{"compound": "gas-to-solid reaction forming one NbSi2(s) from NbBr5(g) and 13/2 SiH2I2(g), with 5/4 SiBr4(g), 13/4 SiI4(g) and 13/2 H2(g) as by-products", "method": "rev-vdW-DF2", "remark": "this method missed its lab check, putting depositions too far uphill", "electronic energy change of the reaction, ΔE [eV]": -2.10, "reaction free energy ΔG(T = 200 °C, pi = 1 bar for each gas) [eV]": -3.35, "reaction free energy ΔG(T = 300 °C, pi = 1 bar for each gas) [eV]": -3.57, "reaction free energy ΔG(T = 400 °C, pi = 1 bar for each gas) [eV]": -3.80}
{"compound": "bixbyite In2O3", "system": "nearest-neighbor F_i–H_i pair, charge +1, spin 1/2, about C1 symmetry, nucleus: In with 6 O at 2.09 to 2.24 Å, 2.24 Å from the atom with the most spin", "method": "DD-PBE0 on HSE06 geometries", "remark": "the defect's images may have set the spin's place", "CQ(¹¹⁵In) [MHz]": 204, "∫(ρ↑ − ρ↓) dV over the atom's Voronoi cell [electrons]": -0.008}
{"compound": "gas-phase ion-pair formation e⁻ + Ti(NEt2) → Ti⁻ + NEt2⁺ (rearranged) + e⁻", "method": "CCSD(T)//ωB97X-D3(BJ)", "remark": "not checked against measurements; a ground state's spin is unsure", "thermodynamic threshold energy at 0 K [eV]": 8.07}
{"compound": "amorphous SiOCN containing 11 atomic percent hydrogen (modeled as Si40O40N18C10H14)", "system": "reaction Si-N + H2O → Si-OH + H-N of one molecule with one Si-N bond, for cleavage of one 1.73 Å bond selected for low transition-state energy, the Si under attack bound to 2 O, 1 N and 1 C, the leaving N to 3 Si at 107° and 135° from the bond", "method": "PBE0-D3(BJ) on r2SCAN+rVV10 geometries", "remark": "barely checked against measurements; the glass is a bond-switching model; probably about 0.2 eV too low, to judge by coupled cluster on molecules; the attacked bond doesn't fully break", "energy of the activated complex relative to the free gas and the bare glass [eV]": 0.45, "reaction barrier measured from the molecule's most stable state beside the bond [eV]": 0.91}
{"compound": "InGaZnO4", "space_group": "P2/m", "system": "Ga on Zn's site next to Li on Zn's site, Ga and Zn ordered in rows, charge 0, atom: O with 2 Ga at 1.87 to 2.04 Å, 1 Zn at 1.96 Å and 1 Li at 1.97 Å, 2.0 Å from the defect", "method": "PBEsol ΔSCF on r2SCAN geometries", "remark": "such values missed their lab check", "O 1s binding energy shift with respect to the corresponding site in the pristine bulk [eV]": -0.36, "O 1s core-level binding energy shift relative to the average over O sites in the perfect crystal [eV]": -0.27}
{"compound": "N2H4 on CH3-terminated Si(111), all top-layer Si dangling bonds capped by CH3", "system": "undissociated, 0.87 molecules/nm²", "method": "ωB97M-V//r2SCAN+rVV10", "remark": "not checked against measurements", "adsorption energy E_ads (negative = exothermic) [eV]": -0.22}
{"compound": "A15 BiNb3", "method": "DFT (r2SCAN)", "a [Å]": 5.354, "expt.": "a = 5.32 Å (A15)"}
{"compound": "α-quartz SiO2", "system": "nearest-neighbor F_O–P_Si pair, charge -1, spin 1/2, about C1 symmetry, nucleus: O with 1 Si at 1.61 Å and 1 P at 1.62 Å, 1.62 Å from the atom with the most spin", "method": "r2SCAN on HSE06 geometries", "remark": "this charge is never the stable one", "CQ(¹⁷O) [MHz]": -7.15, "∫(ρ↑ − ρ↓) dV over the atom's Voronoi cell [electrons]": 0.027}